We ran GW (G0W0 from PBE) on cubic strontium fluoride and found that its computed minimum direct band gap is 10.05 eV.

We ran PBE on hexagonal WCrTe4 [#187] and found that its DOS near EF (about ±0.2 eV) is 0.372 states/eV per atom, its DOS spin polarization near EF is 79.38 % and its largest local spin magnetic moment μ_spin is 2.828 μB.

When 1T-hafnium disulfide is calculated with PET-MAD-S 1.6 (machine-learned potential) (remark: doubtful: it includes the strain energy of another functional's geometry), the E_form is -1.83 eV atom⁻¹.

We ran PBE on RuCoPdNi [Pmmm] (-3% biaxial strain in the (001) plane) and found that its total magnetic moment per atom is 0.95 μB/atom.

When Tl2TeCl6 [Fm-3m] is calculated with GW (G0W0 from PBE), the computed minimum direct band gap is 3.642 eV.

When 2H-tin disulfide [#164] (-2.4% biaxial strain in the (0001) plane) is calculated with SevenNet-0+D3(BJ) (machine-learned potential), the average volume per atom is 22.0 Å^3/atom.

We ran SevenNet-l3i5 (machine-learned potential) on Au2CuIn [P3m1] and found that its C44 is 19.81 GPa, its Poisson's ratio (Voigt–Reuss–Hill average) is 0.445, its polycrystalline longitudinal elastic wave velocity vl is 2.821 km s⁻¹, its transverse elastic wave velocity in the polycrystal is 0.885 km s⁻¹ and its ΘD (elastic) is 114.4 K.

When rhombohedral ordered In0.5Al0.5N [#160] (at 1 GPa) is calculated with revPBE, the computed bandgap energy is 0.87 eV. Experimentally, In0.5Al0.5N (alloy, wurtzite, P63mc) has an optical gap of 2.56 eV (film, sputtered on sapphire, degenerate n-type 10^20-10^21 cm-3, Burstein-Moss shifted).

We ran TPSS on rock-salt ScN [Fm-3m] and found that its E_form is -2.03 eV atom⁻¹. As measured, ScN (Fm-3m) has a formation enthalpy of -284.5 kJ/mol (single crystal, 298 K).

We ran PBE on trigonal NbCrCN [#156] (remark: without LO-TO splitting) and found that its top zone-centre optical mode is 702 cm-1.

We ran LDA on defect chalcopyrite CdAl2Te4 (-1.5% biaxial strain in the (001) plane) and found that its hole effective mass mh* harmonically averaged over directions is 0.261 mₑ, its energy relative to the unstrained structure is 1.912 meV/atom and its half-trace of the in-plane stress tensor (compression negative) is -0.660 GPa.

We ran HSE06@PBE on MgCd3S4 [Pm] (on the lattice of MgZn3S4) and found that its computed minimum direct band gap is 2.760 eV.